First-principles data

Crystal; Symmetry; System; Method; Result
Hf; P63/mmc; vacancy-mediated Cr diffusion, on Hf's site, paired with a vacancy of Hf; DFT (r2SCAN); "magnetic moment of Cr in the lowest-energy state 3.64 μB; ground-state relaxation volume -13.5 Å3; nearest chromium-hafnium separation in the lowest-energy state 3.04 Å"
Ti2N; P42/mnm; Cr-on-Ti substitution (Cr_Ti); RPBE on r2SCAN geometries; local magnetic moment on Cr 1.29 μB
Al3Ti; I4/mmm; vacancy-mediated Cr diffusion, starting from Cr on Al's site and a vacancy of Al, whose lowest pair has Cr moved to Ti's site; RPBE on r2SCAN geometries; magnetic moment of Cr in the lowest-energy state 2.26 μB